DFT results

Formula & Space group & Functional & Volume per atom [A^3/atom] \\
\hline
tetragonal S6 Sb2 Si1 & P$\bar{4}$, tetragonal & r²SCAN+rVV10 & 25.5 \\
orthorhombic Fe6 Ga1 Ti5 & Cmmm, orthorhombic & r2SCAN & 12.4 \\